Calculated properties

r2SCAN+D3(BJ) predicts that Mg2CdZnO4 (R3m) has a computed band gap of 2.1 eV.

HSEsol predicts that WIr2Cu (I4/mmm, #139) has a computed band gap of 0.0 eV.